PBEsol predicts that B2 SrCd has a DOS near EF (about ±0.2 eV) of 0.684 states/eV per atom and an average Fermi velocity of 5.798 10⁵ m/s.
LDA predicts that elemental gallium (Ga) [Cmce, No. 64] has a DOS near EF (about ±0.2 eV) of 0.214 states/eV per atom and an average Fermi velocity of 7.972 10⁵ m/s.
RPBE predicts that AuAg2Sn [P3m1] has a DOS near EF (about ±0.2 eV) of 0.304 states/eV per atom.
LDA predicts that Hf2TiCN2 [P-3m1, No. 164] (lattice fixed to that of Hf2ZrCN2) has a DOS near EF (about ±0.2 eV) of 0.355 states/eV per atom.